{"compound": "YCu2Er", "space_group": "Fm-3m", "method": "PBE+U", "V/N [Å³/atom]": 21}